First-principles data

CeTe₄Br₆ (C2/m)
functional: r2SCAN+rVV10
atomic volume: 37 Å³/atom

V₂CrCo₃Ga₂ (Pn3̄m)
functional: r²SCAN
atomic volume: 12 Å³/atom

CaCeReH₆ (F4̄3m)
functional: r²SCAN
atomic volume: 11 Å³/atom

cobaltous arsenate (P2₁/c)
functional: r2SCAN+U
atomic volume: 12 Å³/atom

Rh₃Si (I4/mcm)
functional: r²SCAN
atomic volume: 13 Å³/atom

Ti₅PtSb₂ (I4/mcm)
functional: r²SCAN
atomic volume: 18 Å³/atom

MnAuZn6 (P4/mmm)
functional: r²SCAN
atomic volume: 14 Å³/atom

Ra₂Au (Pnnm)
functional: r²SCAN
atomic volume: 53 Å³/atom

La3GdO4Cl4 (Pmm2)
functional: r²SCAN
atomic volume: 19 Å³/atom

MgIn₆Ga₈ (R3̄)
functional: r²SCAN
atomic volume: 22 Å³/atom

ScTaPd14 (P4/mmm)
functional: r²SCAN
atomic volume: 15 Å³/atom

Cs₃EuF₇ (Cm)
functional: r²SCAN
atomic volume: 24 Å³/atom

CaGe2As2 (P42mc)
functional: r²SCAN
atomic volume: 24 Å³/atom

PdAg (P-6m2)
functional: r²SCAN
atomic volume: 16 Å³/atom

FePt2Ag (P4/mmm)
functional: r²SCAN
atomic volume: 15 Å³/atom

BaInSn (P6₃/mmc)
functional: r²SCAN
atomic volume: 35 Å³/atom

Lu₃Cu₄Si₄ (Immm)
functional: r²SCAN
atomic volume: 16 Å³/atom

C21H13NOS2 (P-1)
functional: r2SCAN+rVV10
atomic volume: 10 Å³/atom

MgPt6Cu (Fm-3m)
functional: r²SCAN
atomic volume: 15 Å³/atom

PbGeI₄ (C2/m)
functional: r2SCAN+rVV10
atomic volume: 39 Å³/atom

Co₅Rh (C2/m)
functional: r²SCAN
atomic volume: 12 Å³/atom

Fe₃Ni₁₂Rh (P4/mmm)
functional: r²SCAN
atomic volume: 11 Å³/atom

BaH₂Cl₄ (Fddd)
functional: r2SCAN+rVV10
atomic volume: 25 Å³/atom

Ti₄RuCu (P4/mmm)
functional: r²SCAN
atomic volume: 15 Å³/atom